Calculated properties

| compound | case | functional | remark | result |
|---|---|---|---|---|
| reaction [SiF₂(OH)₂] + HF ⇌ [SiF₃(OH)(H₂O)] in aqueous solution | - | PBE0-D3(BJ)/SMD//B3LYP-D4 with no outer waters | not checked against measurements, and ωB97M-V/SMD's mean absolute error on binding constants is 8.1 log units | logarithm of the equilibrium constant (log_10 K) at 25 °C 0.6 |
| AlCl₃ at the mono-H-terminated Ge(110) surface, one H per topmost Ge | coverage 0.74 per nm², intact | ωB97M-V//r²SCAN+rVV10 | not checked against measurements | adsorption energy E_ads, with ½ E(Al₂Cl₆) as the adsorbate reference -0.06 eV |
| Al₂O₃ (amorphous) contacted on both sides by TiN(001) | Ti atom (bonded to 5 N at 2.00 to 2.11 Å; in the electrode's outer plane) in a stack | r2SCAN | one small model of the interface; the stack has a lower, rebuilt form | Bader atomic charge QB(Ti) in the electronic ground state 1.87 e |
| gaseous Zn(OH)(iPr-amd) | name: (N,N'-diisopropylacetamidinato)(hydroxo)zinc | ωB97X-D3(BJ) | - | distance between the zinc and oxygen atoms 1.805 Å; Zn–N distance (center to ligand) 2.019 Å; N-Zn-N bond angle 66 degrees; minimum N-Zn-O angle 143 degrees; ∠(N–Zn–O)_max 151 degrees |